Ir$_2$PtGe$_4$(001) surface [C2/m, #12] (film thickness 16.9 Å) was studied in PBEsol, where its DOS near E$_F$ (about ±0.2 eV) equals 0.442 states/eV per atom.
Within HISS+SOC, the (110) surface of Ca2AuGa [P4/mmm] (7.6 Å film) is found to have a DOS near E$_F$ (about ±0.2 eV) of 0.560 states/eV per atom.
AgIn$_2$Sn$_2$(110) surface [I4mm, #107] (film thickness 11.5 Å) was studied in vdW-DF3-opt2, where its DOS near E$_F$ (about ±0.2 eV) equals 0.452 states/eV per atom.
Within HSE03, a (100) thin film of iridium monoboride (IrB) (~8 Å thick) (remark: doubtful) is found to have a DOS near E$_F$ (about ±0.2 eV) of 0.388 states/eV per atom.
The (10-10) surface of Hf3C2N [P-3m1] (8.4 Å film) was studied in r2SCAN+SOC, where its DOS near E$_F$ (about ±0.2 eV) equals 0.507 states/eV per atom.
Within PBEsol, Y$_3$Ni$_2$Zn(101) surface [P4/mmm, #123] (film thickness 9.7 Å) is found to have a DOS near E$_F$ (about ±0.2 eV) of 0.737 states/eV per atom.
BaMg$_5$Ga$_2$ [Immm, #71] was studied in HSE06, where its DOS near E$_F$ (about ±0.2 eV) equals 0.358 states/eV per atom.
Ti$_5$Fe$_4$Ga(101) surface [P4/mmm, #123] (film thickness 5.7 Å) was studied in HSE06, where its DOS near E$_F$ (about ±0.2 eV) equals 0.398 states/eV per atom.
Nb$_7$Mo(100) surface [I4/mmm, #139] (film thickness 4.6 Å) was studied in r2SCAN+D3(BJ)-ATM, where its DOS near E$_F$ (about ±0.2 eV) equals 1.262 states/eV per atom.
The (010) surface of HfNb11 [Cmmm] (13.9 Å film) was studied in r2SCAN+SOC, where its DOS near E$_F$ (about ±0.2 eV) equals 1.321 states/eV per atom.
The (11-20) surface of NiAu2Sb6 [P-31m] (10.2 Å film) was studied in PBEsol, where its DOS near E$_F$ (about ±0.2 eV) equals 0.475 states/eV per atom.
Within PBEsol, PtPd$_6$Au$_2$(100) surface [C2/m, #12] (film thickness 16.7 Å) is found to have a DOS near E$_F$ (about ±0.2 eV) of 1.616 states/eV per atom.
The (110) surface of SrRh2SiGe [P4/nmm] (4.2 Å film) was studied in PBEsol (remark: doubtful), where its DOS near E$_F$ (about ±0.2 eV) equals 0.549 states/eV per atom.
A sheet of TiSTe [P2/m] (2 layers) was studied in r2SCAN+D3(BJ), where its DOS near E$_F$ (about ±0.2 eV) equals 0.257 states/eV per atom.
Within PBEsol, ordered In$_{0.25}$Ga$_{0.75}$(100) surface [I4/mmm, #139] (film thickness 4.1 Å) (remark: doubtful) is found to have a DOS near E$_F$ (about ±0.2 eV) of 0.398 states/eV per atom.
Within HSE06, Hf$_2$Co$_2$In(100) surface [P4/mbm, #127] (film thickness 3.5 Å) is found to have a DOS near E$_F$ (about ±0.2 eV) of 0.550 states/eV per atom.